Calculated properties

Compound & Space group & Case & Method & Remark & Result \\
\hline
clean Cu(111) & - & reaction [C5H7O2]* + HfI4 → I* + [C5H7O2]HfI3* at a full inhibitor layer of acetylacetone (enol) (bound by Hacac → C5H7O2* + ½ H2; 2.7 per nm²), lateral cell area 1.48 nm², under 10 Pa of gas & transition-state theory on r2SCAN+rVV10 & not checked against measurements; from a constrained structure, not a true saddle; the top may be a constrained point on the way into the layer; with estimated vibrations & Arrhenius E_a of the reaction from the adsorbed state at 250 °C 0.18 eV; lg(A/s⁻¹) for the forward reaction of the adsorbed reactant, T = 250 °C 12.1; log10 k_fwd (k_fwd in s⁻¹, adsorbed reactant) at 250 °C 10.3; lg of the reactive collision probability at the surface at 250 °C -3.6 \\
CH at an selenium site in freestanding monolayer 2H-WSe2 & - & - & r2SCAN+rVV10 & depends on the cell's size; not checked against measurements & formation energy when neutral (from graphite, H2 gas and solid Se) 2.05 eV \\
AlCl* + H* → Al* + HCl* on the W(110) surface & - & - & rev-vdW-DF2 & this method puts whole depositions too far uphill & energy of reaction with all species adsorbed separately 2.21 eV \\
Ta3N5 & Cmcm & Cu on Ta's site, on the 8f site with 6 N neighbours at a mean 2.09 Å & HSE06 & - & d_min(Cu–N), q = -4 1.93 Å; displacement of Cu from the lattice site in charge state -4 0.22 Å \\
gas-phase reaction Ta(NtBu)(OiPr)3 → Ta(NtBu)H(OiPr)2 + Me2CO & - & - & ωB97M-V//PBE0-D3(BJ) & not checked against measurements & ΔH_298K for the reaction 195.8 kJ/mol; free energy change ΔG for the reaction at 298 K, 1 bar 134 kJ/mol; free energy change ΔG for the reaction at 500 K, 1 bar 90 kJ/mol; free energy change ΔG for the reaction at 700 K, 1 bar 47 kJ/mol \\
N on O's site in amorphous In-Ga-Zn oxide (In:Ga:Zn = 2:3:1) & - & at an O site originally bonded to Ga at 1.87 Å, Ga at 2.04 Å, In at 2.26 Å, In at 2.41 Å & HSE06 & a learned potential made the glass; not checked against measurements, and a related check on crystals missed; a single hole may be bound too weakly; one site in one model; may include the glass's own relaxation & (+/0) charge transition level below the CBM 1.25 eV; (0/−) charge transition level below the CBM 1.24 eV; (+/0) charge transition level above the VBM 1.42 eV; (0/−) charge transition level above the VBM 1.43 eV \\
gas-phase fragmentation [BCl(NH3)]⁻ (weakly associated fragments) → [BCl]⁻ + NH3 & - & - & ωB97M-V//ωB97X-D3(BJ) & not checked against measurements; the ion is at best metastable; a dipole-bound anion wouldn't show in this basis & reaction energy for dissociation at 0 K 0.23 eV \\
methylated a-SiO2 representing SiOCH, with surface densities of 2.8 nm⁻² for Si-CH3 and 1.4 nm⁻² for OH & - & reaction O-H* + MoOCl4 → O-MoOCl3* + HCl, lateral cell area 1.45 nm², under 10 Pa of gas & transition-state theory on r2SCAN+rVV10 & this method missed its lab check on sticking probabilities; one patch of a glass that a learned potential made; the slab may have a lower form & log10 of the site-normalized net reaction rate in s⁻¹ at 150 °C, with competing channels neglected 1.0; log10 of the site-normalized net reaction rate in s⁻¹ at 250 °C, with competing channels neglected 0.6; log10 of the site-normalized net reaction rate in s⁻¹ at 350 °C, with competing channels neglected 0.4; log10 of the site-normalized net reaction rate in s⁻¹ at 450 °C, with competing channels neglected 0.3 \\
gas-phase dissociative ionization e⁻ + Te(tBu) → Te⁺ + tBu + 2 e⁻ & - & - & ωB97M-V//ωB97X-D3(BJ) & not checked against measurements & reaction threshold energy from thermochemistry at 0 K 10.98 eV \\
Ir/TiN/Ir sandwich with fcc (111) metal and a 4-plane B1 TiN(001) interlayer & - & stacking sequence from the bottom, 16:11:16 surface-cell match, coherency strain at most 2.4%, relative azimuthal rotation of close-packed rows between neighbours 4° then 4°, untwinned leads of identical orientation & r2SCAN & an idealized interface; a lower structure may exist & interface spacing between the bottom Ir and TiN 1.93 Å; shortest interfacial Ir-N distance, bottom Ir to TiN 2.00 Å; shortest interfacial Ir-Ti distance, bottom Ir to TiN 2.66 Å \\
substitutional Cl at the O site in amorphous InGaZnO4 quenched at 3 K/ps & - & charge -1, as a chloride ion, with two electrons trapped near it, with Cl bonded to In at 2.51 Å, Zn at 2.52 Å & r2SCAN & a learned potential made the glass; in a larger cell the conduction band may take its electrons & highest defect-mode frequency in the harmonic, fixed-host approximation 282 cm⁻¹; Bader partial charge on that chlorine -0.67 e \\
alpha-GaN & - & Si-on-N substitution, total spin moment of 0 μB in the +5 charge state and 1 μB in the +4 charge state & HISS & it has rearranged away from the named sites; one charge is never the lowest (negative U); the same atoms are lower as another defect; an unsure charge correction; the carrier changes its orbital on the way; from an extrapolated curve; such barriers missed their lab check, and real ones can be far lower & classical electron capture barrier at charge +5 from the configuration coordinate diagram 2.07 eV \\
gaseous Mg(SH) & - & name: (sulfanyl)magnesium & ωB97M-V//ωB97X-D3(BJ) & - & cation energy change on optimisation from the neutral molecule's geometry -0.04 eV; energy change on structural relaxation of the anion after vertical electron attachment -0.11 eV \\
polar orthorhombic (Pca21) ZrO2 with Ca on 3.12% of the cation sites and compensating vacancies on 1.56% of the O sites & - & (111) film with ε_xx = ε_yy = +2% in the film plane, one Zr31CaO63 SQS supercell, all polar units switched together via the tetragonal phase & r2SCAN & the same calculation in r2SCAN+rVV10 missed its lab check; real films switch at far lower fields & intrinsic coercive field from the maximum slope of the switching path, forward 5.4 MV/cm; backward-switching intrinsic E_c, from the steepest gradient of the energy–polarization path 3.2 MV/cm \\
FSG (SiOF) with 7 at.% F (modeled as Si36F8O68) & - & reaction Si-F + HCl → Si-Cl + HF of one molecule with one Si-F bond, single site chosen for low product energy, bond length: 1.58 Å, attacked Si coordination: 1 F + 3 O, leaving F coordination: 1 Si & transition-state theory on r2SCAN+rVV10 & not checked against measurements; the glass is a bond-switching model; no tunnelling or back reaction & decadic logarithm of the kinetic prefactor in s⁻¹ with the zero-point vibrational term at 900 °C 11.4 \\
2H-WS2 & P63/mmc & interstitial Cr & DD-RSH-CAM & a lower state may be missing; a less sure level; this method missed its lab check on levels & zero-phonon line for electron capture in charge state +2 1.29 eV; structural relaxation energy after a defect of charge +2 captures an electron 0.07 eV; emission maximum assuming radiative electron capture by a center of charge +2 1.22 eV; luminescence band width at 300 K for capture of an electron by the defect with charge +2 0.14 eV \\
Mg-doped antipolar orthorhombic Pbca HfO2 with 3.12% Mg on the cation sites and 1.56% charge-compensating O vacancies on the O sites & - & in-plane lattice fixed to the polar phase's (001) plane at -3% biaxial strain, most stable orientation of this phase, one Hf31MgO63 special quasirandom structure & r2SCAN+rVV10 & not checked against measurements & energy relative to the polar o-phase (Pca2_1) film -91.7 meV per formula unit \\
amorphous InGaZnO_x (In/Ga/Zn molar ratio 3/1/2) & - & Zn atom (bonded to 4 O at 1.87 to 2.02 Å), no defects, quench #2 & LAK on r2SCAN geometries & such values missed their lab check; a learned potential made the glass & ⁶⁷Zn quadrupole coupling constant (C_Q) -30.5 MHz \\
amorphous InGaZnO_x (In/Ga/Zn molar ratio 4/2/3) & - & In atom (bonded to 5 O; 2.68 Å from the defect) at an O vacancy holding two H (charge +2; as one H on metal and a hydroxyl; the missing O was bonded to 4 In; nearest metals In at 2.1 Å, In at 2.3 Å, In at 2.6 Å, In at 2.6 Å and In at 3.3 Å) & HSE06 on r2SCAN geometries & such values missed their lab check, which had only other elements; a learned potential made the glass; the sign means little, as η is near 1 & QCC C_Q for In-115 -338 MHz \\
CH3O* on Al-terminated RuAl(100) & - & - & r2SCAN+rVV10//rev-vdW-DF2 & the same calculation in rev-vdW-DF2 missed its lab check & formation energy w.r.t. CH4(g) + H2O(g) + H2(g) -0.19 eV \\
sinoite (Si2ON2) & - & Li-on-Si substitution & DD-RSH-CAM & - & luminescence band width at 300 K for capture of an electron by the defect with charge -2 0.84 eV \\
gas-phase dissociative ionization e⁻ + EtCpH → C6H7 (SMILES [CH2]C1=CC=CC1) + CH3⁺ + 2 e⁻ & - & parent molecule: 1-ethylcyclopentadiene & CCSD(T)//ωB97X-D3(BJ) & - & reaction threshold energy from thermochemistry at 0 K 12.78 eV \\
isolated neutral Be–Be atom pair & - & lowest-lying state found, measured from the free-atom dissociation limit & scalar-relativistic Hartree-Fock & not checked against measurements & E_int at R = 2 Å -0.176 eV; E_int at R = 2.2 Å -0.343 eV \\
formation of Ru(CH3C(O)CHC(CH2)O)(acac)2* + H* from Ru(acac)3* on Ru(10-15) & - & acac: acetylacetonate & harmonic transition-state theory on RPBE//rev-vdW-DF2 & - & log10 of the forward rate coefficient in s⁻¹ at 200 °C 6.0; log10 of the forward rate coefficient in s⁻¹ at 300 °C 7.1; log10 of the forward rate coefficient in s⁻¹ at 400 °C 7.9; common logarithm of the rate constant of the back reaction in s⁻¹ per site, at 300 °C and unit coverages 4.5; log₁₀ of the surface reaction probability per collision from the gas phase at 300 °C -2.3 \\
the gas-phase reaction ZnF → Zn + F & - & - & a collision-limit estimate on CCSD(T)//PBE0-D3(BJ) & not checked against measurements & log₁₀ of the upper-bound high-pressure-limit rate coefficient in s⁻¹ at 200 °C -16.7; log₁₀ of the upper-bound high-pressure-limit rate coefficient in s⁻¹ at 300 °C -11.2; log₁₀ of the upper-bound high-pressure-limit rate coefficient in s⁻¹ at 400 °C -7.4 \\
LaPd & Cmcm, no. 63 & - & RPBE + Boltzmann transport & the same calculation in r2SCAN missed its lab check & electron-phonon resistivity at 373 K along [100] 27.3 μΩ cm; phonon-limited electrical resistivity along b at 373 K 33.9 μΩ cm; phonon-limited electrical resistivity along c at 373 K 19.6 μΩ cm; direction-averaged phonon-limited resistivity at 373 K 25.6 μΩ cm \\
the gas-phase reaction ZnH(CF3) → ZnH + CF3 & - & - & CCSD(T)//PBE0-D3(BJ) & the same calculation in ωB97M-V missed its lab check & bond dissociation energy at 298 K (as an enthalpy) 319.8 kJ/mol \\
monoclinic ZrO2 & - & Te-on-O substitution, O site with Zr coordination number 4 and average bond distance 2.21 Å, supercell moment 1 μB for charge +5, 0 μB for charge +4, metastable atomic arrangement for charge +5 & HISS & it has rearranged away from the named sites; one charge is never the lowest (negative U); an unsure charge correction; the host also self-traps holes; such values missed their lab check & vertical emission energy for recombination of a valence band hole with the defect in charge state +4 0.27 eV; Franck-Condon photoionization energy for hole release from charge +5 2.46 eV \\
bare Cu(111) versus amorphous SiO2 with 4.1 OH per nm² & - & initial uptake of (cyclopentadienyl)tris(dimethylamido)hafnium after the inhibitor 1,2,4-triazole (100 Pa; a layer with a one-molecule gap in each cell wherever it stays), precursor at 10 Pa & transition-state theory on r2SCAN+rVV10 (no better than guessing on published processes) & this method missed its lab check on sticking probabilities; first steps on ideal surfaces, not a film's selectivity; one patch of a glass that a learned potential made; the slab has a lower form; this approach missed its lab check on selectivity; uptake on Cu(111) may be too high & log10 of the ratio of the uptake rate on Cu(111) to that on SiO2 at 150 °C 0.0; log10 of the ratio of the uptake rate on Cu(111) to that on SiO2 at 250 °C 0.0; log10 of the ratio of the uptake rate on Cu(111) to that on SiO2 at 350 °C -0.2 \\
H2 on Mo(110) with 1.7 preadsorbed (CH3)3CN per nm² & - & periodic surface cell of 1.75 square nanometres & optB88-vdW//rev-vdW-DF2 & the same calculation in rev-vdW-DF2 missed its lab check on clean surfaces; it may split as it lands; the clean surface's cell may differ in width & change in adsorption energy relative to the clean surface (positive = weaker binding) 0.01 eV \\
amorphous In-Ga-Zn oxide (In:Ga:Zn = 3:1:1) & - & Zn atom (bonded to 4 O; 3.42 Å from the defect) at interstitial H (charge -1; as a hydroxyl; nearest metals In at 2.7 Å, In at 2.8 Å, In at 2.9 Å, Ga at 2.9 Å and Zn at 3.1 Å) & r2SCAN & not checked against measurements; a learned potential made the glass; it may ionize in a larger cell; metals trap two of the electrons, and in HSE06 such forms are almost never as stable as charge +1; includes a lasting rearrangement of the glass; without the cell's charged background, about 0.2 eV higher per unit of positive charge; with the core hole its sign may differ & Zn 1s BE shift (initial state only) vs. mean Zn BE of the defect-free film 0.34 eV; initial-state Zn 1s core-level binding energy shift relative to the same atom in the defect-free structure 0.17 eV \\
gas-phase DEA pathway from C2H3 to the fragment anion CH⁻ and its neutral counterpart CH2 & - & parent molecule: vinyl radical & ωB97M-V//ωB97X-D3(BJ) & not checked against measurements & reaction threshold energy from thermochemistry at 0 K 5.81 eV \\